Within HISS, the (V_O + W_Hf) complex in monoclinic HfO2 (space group P2_1/c, monoclinic) (O site with 3 Hf at avg. 2.08 Å, spin moment 2 μB for charge +2 and 1 μB for charge +1, metastable state at charges +2 and +1) (remark: the host also self-traps holes; such barriers missed their lab check, and real ones can be far lower) is found to have a hole capture barrier Eb (classical, CCD, initial charge state q = +1) of 2.31 eV and an Eb (Marcus), hole capture, q = +1 of 2.08 eV.